Within LDA, HfIr₃Sc₂Ti in Cm (remark: doubtful: it includes the strain energy of another functional's geometry) is found to have a mixing enthalpy with respect to R-3m Sc₂Hf₂Ir₃ and R-3m Sc₂Ti₂Ir₃ of 10.74 meV/atom.